Simulation summary

DFT (PBEsol) run on trigonal Al₂AsSb [P3m1], neutral Vac_As center (site 2 of 2), 32-atom cell, from the pure elements finished: formation energy E_f = 3.69 eV
DFT-LDA run on Ga2Al6As5Sb3 [Cm], neutral Ga vacancy (next to 2 As and 2 Sb), 32-atom cell, from the pure elements (remark: doubtful: it includes the strain energy of another functional's geometry) finished: formation energy E_f = 2.79 eV
r2SCAN meta-GGA run on tetragonal Ta₄Nb [I4/m], neutral Vac_Ta center, 25-atom cell, Nb-rich finished: formation energy E_f = 3.24 eV
r2SCAN meta-GGA run on Hf4AuC2S [P-6m2], neutral C vacancy, 32-atom cell, from the pure elements (remark: doubtful: it includes the strain energy of another functional's geometry) finished: formation energy E_f = 3.21 eV
DFT (PBEsol) run on Ga7N2P2As3 [P1], neutral P-on-N antisite (site 1 of 2), 28-atom cell, from the pure elements finished: formation energy E_f = -0.60 eV
TM run on monoclinic YAgS₂ [C2/m], neutral Vac_S center (site 2 of 2), 32-atom cell, from the pure elements (remark: doubtful: it includes the strain energy of another functional's geometry) finished: formation energy E_f = 3.29 eV
optB88-vdW run on tetragonal Mg₂Rh₄SnGe [P4/mmm], neutral Cᵢ center, 32-atom cell, from the pure elements (remark: doubtful: it includes the strain energy of another functional's geometry) finished: formation energy E_f = 3.24 eV
DFT-LDA run on trigonal SrPt₂O₆ [P-31m], neutral Ptᵢ center, 27-atom cell, from the pure elements (remark: doubtful: it includes the strain energy of another functional's geometry) finished: formation energy E_f = -1.70 eV
DFT-LDA run on Mg3Cd3S2Te4 [P1], neutral Mg vacancy (site 3 of 3), 36-atom cell, from the pure elements (remark: doubtful: it includes the strain energy of another functional's geometry) finished: formation energy E_f = 4.23 eV
HSE06 hybrid DFT run on monoclinic Ru₅Rh₇ [P2/m], neutral Vac_Ru center (next to 6 Rh and 6 Ru), 24-atom cell, Ru-rich (remark: doubtful: it includes the strain energy of another functional's geometry) finished: formation energy E_f = 2.82 eV
HSE06 hybrid DFT run on orthorhombic Pd₇Ag₅ [Pmm2], neutral Vac_Ag center (next to 6 Ag and 6 Pd), 36-atom cell, Pd-rich (remark: doubtful: it includes the strain energy of another functional's geometry) finished: formation energy E_f = 1.04 eV
rVV10 run on monoclinic HfSnS₄ [C2/m], neutral Hfᵢ center, 36-atom cell, from the pure elements finished: formation energy E_f = -3.93 eV
r2SCAN meta-GGA run on rhombohedral MgLa₂VO₆ [R-3], neutral Va_O center, 30-atom cell, from the pure elements finished: formation energy E_f = 5.32 eV
MACE-MPA-0 (machine-learned potential) run on tetragonal Sr₂Ag₃GaAl₄ [P-4m2], neutral Gaᵢ center, 30-atom cell, from the pure elements (remark: doubtful: a label or description may not fit the structure that was computed) finished: formation energy E_f = 1.09 eV
TM run on rhombohedral La₆Rh₂CoAu [R3], neutral Vac_Rh center (next to 1 Au and 6 La), 30-atom cell, from the pure elements (remark: doubtful: it includes the strain energy of another functional's geometry) finished: formation energy E_f = 1.30 eV
r2SCAN meta-GGA run on tetragonal ScRhAu₂ [P4/mmm], neutral Au_Sc center, 32-atom cell, from the pure elements finished: formation energy E_f = 3.17 eV